Simulation summary

[rev-vdW-DF2] reaction Ru(CH3CH)Cp(CO)2* → RuCp(CO)2* + CH3CH* on Ru(10-11) (remark: the barrier may be far too high, as the path may not begin at the reactant's lowest pose): Ru-C distance in the transition state (breaking bond) = 2.62 Å, magnitude of the transition state's imaginary frequency (rigid slab) = 227 cm-1, net Bader charge on the adsorbate in the transition state = -1.04 e, zero-point correction to the forward barrier = -0.10 eV